{"formula": "F⁻-induced Si–Ge bond scission in the SiGe model cluster Si(GeH3)(OH)2-GeH3 in water", "case": "4 additional explicit water molecules, 1 M etchant, associative mechanism", "xc": "ωB97M-V/SMD//B3LYP-D4", "remark": "this method missed its lab check; ωB97M-V's barriers for Ge and SiGe are far above those from measured etch rates", "free energy of activation ΔG_act (25 °C, max. rise from reactants or any prior minimum) [kJ/mol]": 29.9, "log10 of the reaction rate per bond in 1/s from the Eyring equation at 25 °C with 1 M etchant": 7.6, "log10 of the bimolecular Eyring rate constant per bond (L mol⁻¹ s⁻¹, 25 °C, dilute limit)": 7.6}
{"formula": "NH2/NH3-terminated AlN(0001) (3:1, one ligand on every top Al) after HCl adsorption at 2.0 nm⁻²", "case": "removal of one surface atom as NH3(g), 1.00 nm² surface cell", "xc": "RPBE//r2SCAN+rVV10", "remark": "not checked against measurements; a rebuilt layer, which a real surface needn't reach; an upper bound; the polar slab has an unscreened field", "energy of removal at the most favourable site found, using surface ligands where any are needed [eV]": 0.31}
{"formula": "magnesia", "sg": "No. 225", "case": "nearest-neighbor Sc_Mg–Sc_Mg pair, charge +1, spin 1/2, about D2h symmetry, nucleus: O with 6 Mg at 2.09 to 2.10 Å, 4.71 Å from the atom with the most spin, mean of 2 alike", "xc": "r2SCAN on HSE06 geometries", "remark": "in a test radical the isotropic part was over 25% off the all-electron value", "a_iso(¹⁷O) [MHz]": -2.37, "uniaxial hyperfine constant b of the oxygen-17 nucleus (A∥ = a + 2b) [MHz]": -0.29}
{"formula": "β-Si3N4(0001) (6.0 NH2/nm², 6.0 NH/nm²)", "case": "N atom (in Cl4H3N2Si2; bonded to 2 H and N; donating an H bond to N) of the adsorbed product of the step N-Si(SiCl3)Cl2* + N2H4 → N-Si(SiCl3)Cl(NHNH2)* + HCl (earlier: Si2Cl6 binds at N-H and loses Cl as HCl; SiCl3 = trichlorosilyl), coverage 0.67 × 10¹⁴ cm⁻²", "xc": "r2SCAN+rVV10", "remark": "the product may have lower forms", "distance from N to its nearest bonded H neighbour [angstrom]": 1.01, "largest bond length d(N–H) [angstrom]": 1.02, "bond length d(N-N) [angstrom]": 1.43, "H-to-acceptor separation in the H bond donated to nitrogen [angstrom]": 2.25, "height z (z = 0 at the top heavy atom of the adsorbate-free surface) [angstrom]": 1.9}
{"formula": "TiSi2(001) (Strukturbericht C54, clean surface)", "case": "surface Ti atom (bonded to 6 Si, and to O of the adsorbate; 0.1 Å below the adsorbate-free surface's top heavy atom) beside reacted Mo(CO)6 (split into C6MoO5 (on Si and Ti) and O (on Si and Ti)), coverage 0.64 × 10¹⁴ cm⁻²", "xc": "r2SCAN+rVV10", "remark": "the thin slab distorts; the surface is metastable, as it has a lower form; other products may be lower", "distance from Ti to its nearest bonded Si neighbour [angstrom]": 2.52, "largest bond length d(Ti–Si) [angstrom]": 2.97, "d(Ti–O_ads) [angstrom]": 2.17}
{"formula": "O vacancy with added NH near the interface of SiO2 on the polar faces of 4H-SiC (model 3)", "case": "0.8 Å into the amorphous SiO2 from interface 1, the Si face (0001) of 4H-SiC against SiO2", "xc": "TASK", "remark": "one site in one model; a metastable level in HSE06; the passivant doesn't stay bonded at the defect; its rebonding leaves an atom further out short of a bond; the same calculation in HSE06 missed its lab check", "Fermi level above the 4H-SiC VBM at which charge states -1 and -2 have equal formation energy [eV]": 2.66}
{"formula": "interstitial Ni in amorphous Ga2O3", "case": "averaged over the lowest-energy site in each cell", "xc": "r2SCAN", "remark": "not checked against measurements; a learned potential made the glass", "charge-state transition level (2+/3+) referenced to the VBM [eV]": 0.01}
{"formula": "F⁻-induced Ge–Si bond scission in the SiGe model cluster Ge(SiH3)(OH)F-SiH3 in water", "case": "3 additional explicit water molecules, 1 M etchant, associative mechanism", "xc": "r2SCAN-D4/SMD//B3LYP-D4", "remark": "this method missed its lab check; B3LYP-D4 and ωB97M-V disagree, so the saddle may be misplaced; ωB97M-V's barriers for Ge and SiGe are far above those from measured etch rates", "free energy of activation ΔG_act (25 °C, max. rise from reactants or any prior minimum) [kJ/mol]": 127.0, "log10 of the reaction rate per bond in 1/s from the Eyring equation at 25 °C with 1 M etchant": -9.5}
{"formula": "wurtzite ZnO", "sg": "P63mc", "case": "Ni on Zn's site, charge 0, spin 1, about Cs symmetry, nucleus: Ni with 4 O at 1.96 to 1.99 Å, part of the defect and with the most spin", "xc": "PBEsol on HSE06 geometries", "remark": "not checked against measurements", "nickel-61 quadrupolar coupling constant CQ [MHz]": -22.9}
{"formula": "homogeneous gas reaction in which MoHCl3 and SiH4 swap ligands to yield MoH2Cl2 and SiH3Cl", "xc": "ωB97X-D3(BJ)", "ΔrS(298 K, 1 bar) [J/(mol K)]": 20.6, "ΔZPVE from reactants to products [kJ/mol]": -1.0}
{"formula": "uncoated beta-Ga2O3(010)", "case": "ordered monolayer of the carboxylic acid C5H10O2 (R-COOH → RCOO* + H*, R = butyl, H* on a surface anion), 2-molecule cell, 2.91 molecules/nm²", "xc": "r2SCAN+rVV10 on rev-vdW-DF2 geometries", "remark": "not checked against measurements; the uncoated surface has a lower, rebuilt form", "ΔE_rxn per molecule (vs uncoated surface + gas, negative if favourable) [eV]": -3.19}
{"formula": "Zn4SeS3", "sg": "No. 215", "case": "N_Se defect, ordered phase of the alloy", "xc": "DD-RSH-CAM", "remark": "a charge may not be stable; a lower state may be missing; this method missed its lab check", "charge-state transition level (+/2+) referenced to the VBM [eV]": 0.27, "charge-state transition level (+/2+) under the CBM [eV]": 3.44}
{"formula": "dissociation of adsorbed CC(O)O to adsorbed CO2 and C on the Ru(10-15) surface with atomic oxygen preadsorbed at a coverage of 14.8 nm⁻²", "case": "surface cell area 1.35 nm²", "xc": "rev-vdW-DF2", "remark": "this method missed its lab check on clean surfaces' barriers; the surface itself rearranges; the layer rearranges into a higher form than its reference, and a lower one may exist; the search may have missed a lower arrangement of the layer", "activation energy of the reverse reaction from the separately adsorbed products [eV]": 2.11}
{"formula": "ZnMgSe2", "sg": "No. 115", "case": "C_Zn defect, ordered phase of the alloy", "xc": "G0W0@r2SCAN + r2SCAN+rVV10 relaxation energies", "remark": "the host's gap may be too narrow; not converged with the cell's size; not checked against measurements", "charge-state transition level (+/2+) referenced to the VBM [eV]": 1.48, "charge-state transition level (0/+) referenced to the VBM [eV]": 1.79, "charge-state transition level (-/0) referenced to the VBM [eV]": 2.64}
{"formula": "amorphous indium gallium zinc oxide with an atomic ratio of In:Ga:Zn = 1:1:2", "case": "O atom (bonded to 1 Ga and 3 Zn; 3.78 Å from the defect) at interstitial H (charge -1; as a hydroxyl; nearest metals Zn at 2.5 Å, Zn at 2.5 Å, Zn at 2.7 Å, Ga at 2.8 Å and In at 3.1 Å)", "xc": "r2SCAN", "remark": "such values missed their lab check; a learned potential made the glass; it may ionize in a larger cell; metals trap two of the electrons, and in HSE06 such forms are almost never as stable as charge +1; includes a lasting rearrangement of the glass", "electric quadrupole coupling constant C_Q of the O-17 nucleus [MHz]": -3.26, "ηQ": 0.66}
{"formula": "a regular Al-O bond near the interface of amorphous Al2O3 on SnO(001)", "case": "1.5 Å into the amorphous Al2O3 from interface 1, total charge 0, reaction: Al-O + H2 → Al-H + H-O", "xc": "r2SCAN+rVV10 + transition-state theory with a kT/h prefactor", "remark": "one path at one site in one model; not checked against measurements", "log10 kf (kf in s⁻¹, ZPE-corrected) at 125 °C": 7.6, "log10 kf (kf in s⁻¹, ZPE-corrected) at 400 °C": 10.0, "log10(k_rev/s⁻¹) with zero-point energy correction at 125 °C": 7.7, "log10(k_rev/s⁻¹) with zero-point energy correction at 400 °C": 10.1}
{"formula": "dissociation of adsorbed SiHI2 into adsorbed SiI2 and H on the Si/Ti-terminated Ti5Si3(0001) surface", "xc": "r2SCAN+rVV10//rev-vdW-DF2", "remark": "the same calculation in rev-vdW-DF2 missed its lab check; run without spin, with rev-vdW-DF2's change with spin added; the program warned about an electronic state", "activation barrier relative to the adsorbed reactant [eV]": 0.49}
{"formula": "baddeleyite (zirconium oxide)", "case": "Pt_Zr defect, charge -1, spin 1/2, about C1 symmetry, nucleus: O with 3 Zr at 2.08 to 2.19 Å and 1 Pt at 2.29 Å, 2.29 Å from the atom with the most spin", "xc": "r2SCAN on HSE06 geometries", "remark": "this charge is never the stable one", "nuclear quadrupole coupling constant of ¹⁷O [MHz]": -2.55, "net unpaired spin inside the atomic Voronoi polyhedron [electrons]": 0.114}
{"formula": "H/Si(100)-(2×1) (1 ML, one H per dimer atom)", "case": "C atom (in C5H7NiO2; bonded to 3 H and C; one of 2 alike) of the adsorbed product of the step Si-H* + Ni(acac)2 → Si-Ni(acac)* + Hacac, coverage 0.85 × 10¹⁴ cm⁻²", "xc": "PBEsol ΔSCF on r2SCAN+rVV10 geometries", "remark": "not checked against measurements; the product may have lower forms", "core-level C 1s binding-energy shift (relative to C bonded to 3 H and C in gaseous Ni(acac)2) [eV]": -0.85}
{"formula": "amorphous In-Zn oxide (In:Zn = 2:1)", "case": "Zn atom (bonded to 4 O; 3.83 Å from the defect) at interstitial H (charge -1; as H on metal; nearest metals In at 2.0 Å, In at 2.1 Å, In at 2.8 Å, In at 3.0 Å and Zn at 3.0 Å)", "xc": "r2SCAN", "remark": "such values missed their lab check; a learned potential made the glass; usually not the lowest form at this charge; includes a lasting rearrangement of the glass", "⁶⁷Zn quadrupole coupling constant (C_Q) [MHz]": 23.4, "ηQ": 0.28}
{"formula": "e⁻ + SnH3(hmds) → SnH3⁻ + hmds (gas-phase DEA)", "case": "hmds: bis(trimethylsilyl)amido", "xc": "B2GP-PLYP-D3(BJ)//ωB97X-D3(BJ)", "remark": "not checked against measurements", "thermodynamic threshold (T = 0 K) [eV]": 1.75}
{"formula": "TS of W-O bond scission in WO2(OH)-OWO2OH (WO3 cluster model) via acid hydrolysis by H3O⁺ in aqueous solution", "case": "3 further explicit waters, etchant at 1 mol/L, hydrolysis; at this point: W-O breaks", "xc": "B3LYP-D4/C-PCM", "magnitude of the imaginary vibrational frequency [cm^-1]": 62}
{"formula": "gas-phase dissociative ionization e⁻ + MnCp(C2H4)(CO)2 → MnCp(CO)2⁺ + C2H4 + 2 e⁻", "xc": "PBE0-D3(BJ)//ωB97X-D3(BJ)", "remark": "not checked against measurements; the double hybrid and the other functionals disagree; a ground state's spin is unsure", "thermodynamic threshold (T = 0 K) [eV]": 7.90}
{"formula": "second intermediate in the aqueous cleavage of the Si-O bond of Si(OH)3-OB(OH)3⁻ (a cluster model of borosilicate glass) by two HF", "case": "3 further explicit waters, etchant at 1 mol/L, its parts already together, associative path; at this point: adduct", "xc": "B3LYP-D4/C-PCM", "Si–O(leaving group) distance [angstrom]": 1.906, "new-bond length d(Si–F) [angstrom]": 1.699, "angle subtended at the central atom by the added group and the leaving group [deg]": 176}
{"formula": "polar orthorhombic (Pca21) ZrO2 with Y on 12.5% of the cation sites and compensating vacancies on 3.12% of the O sites", "case": "(001) film at 0% biaxial strain, one quasi-random Zr28Y4O62 cell", "xc": "r2SCAN+rVV10", "remark": "a more distorted form of the stress-free polar phase is lower", "mean atomic charge of Y from Bader analysis [e]": 2.26, "mean atomic charge of Zr from Bader analysis [e]": 2.68, "mean atomic charge of O from Bader analysis [e]": -1.35}
{"formula": "tetragonal (P42/nmc) HfO2 with Ba on 3.12% of the cation sites and W on 3.12% of the cation sites", "case": "stress-free, one quasi-random Hf30BaWO64 cell", "xc": "r2SCAN+rVV10", "remark": "not checked against measurements; the tetragonal cell is distorted, and is tetragonal only on average", "average ion-clamped dielectric constant ε∞": 4.78}
{"formula": "HF-aided water scission of the Si-O bond in Si(OH)3-OH, in the aqueous phase", "case": "3 additional explicit water molecules, 1 M etchant, associative mechanism", "xc": "ωB97M-V/SMD//B3LYP-D4", "remark": "this method missed its lab check; in ωB97M-V/SMD it lies below a neighboring minimum, so is no barrier from that side", "Gibbs energy ΔG of transition state 2 (transfer of hydrogen) relative to the infinitely separated reactants at 25 °C [kJ/mol]": 77.5, "relative Gibbs energy of the third transition state (hydrogen transfer, 25 °C, separated reactants = 0) [kJ/mol]": 77.0, "ΔG‡ of TS4 measured from the separated reactants at 25 °C (Si–O scission and H transfer) [kJ/mol]": 61.9}
{"formula": "gaseous PtMe3(OH)", "case": "name: hydroxotrimethylplatinum", "xc": "binary-encounter-Bethe (BEB) theory on G0W0 levels//ωB97X-D3(BJ)", "remark": "not checked against measurements", "total electron-impact ionization cross section at 70 eV [Å²]": 19.3, "total electron-impact ionization cross section at 100 eV [Å²]": 18.9, "total electron-impact ionization cross section at 200 eV [Å²]": 15.2, "total electron-impact ionization cross section at 500 eV [Å²]": 8.99, "total electron-impact ionization cross section at 1000 eV [Å²]": 5.47}
{"formula": "reaction RuCp2* → Ru(Cp)* + (Cp)* on Al/Ru-terminated RuAl(110)", "xc": "rev-vdW-DF2", "remark": "this method missed its lab check; the path may rise further; only an estimate, as no saddle converged", "activation barrier relative to the adsorbed reactant [eV]": 1.82, "TS energy vs. gas-phase reactant [eV]": 0.96}
{"formula": "bare Ti(0001)", "case": "C atom (in C2H6N; bonded to 3 H and N) of reacted SiMe2(NMe2)2 (split into C4H10NSi (on Ti), 2 × H (on Ti) and C2H6N (on Ti)), coverage 0.84 per nm²", "xc": "PBEsol ΔSCF on r2SCAN+rVV10 geometries", "remark": "not checked against measurements; other products may be lower", "work-function-corrected C 1s BE shift (adsorbate-free surface Φ added) relative to C bonded to 3 H and N in gas-phase Me2Si(NMe2)2 [eV]": -0.91}
{"formula": "wurtzite gallium(III) nitride", "sg": "No. 186", "case": "nearest-neighbor F_N–In_Ga pair, charge +1, spin 1/2, about Cs symmetry, nucleus: Ga with 4 N at 1.93 to 1.95 Å, 3.26 Å from the atom with the most spin, mean of 2 alike", "xc": "DD-PBE0 on HSE06 geometries", "remark": "this charge is never the stable one; the sign means little, as η is near 1", "CQ(⁶⁹Ga) [MHz]": 3.71}
{"formula": "surface reaction CH3CH(CH3)OH* → CH3CH(CH3)O* + H* over Rh(111) in the presence of 1.9 adsorbed acac groups per nm²", "case": "1.57 nm² cell, acac: acetylacetonate", "xc": "rev-vdW-DF2", "remark": "this method missed its lab check on clean surfaces' barriers; the barrier may be too high, as the path starts above the reactants' lowest state; any barrier to entering the layer is left out", "TS energy vs. gas-phase reactant [eV]": 0.02}